| crystal | case | method | ⟨d⟩ of the stretching bonds [Å] |
|---|---|---|---|
| α-cristobalite SiO2(101) with 4.9 single silanols per nm² | band of the Si-O stretch of OH bonded to Si (mixed with the bend of OH bonded to Si; motion of the slab's own bonds; 5 modes per cell) at the reacting site before the step O-H* + RuCp2 → O-Ru(C5H5)* + CpH, 1.6 nm² cell | GGA-PBEsol | 1.641 |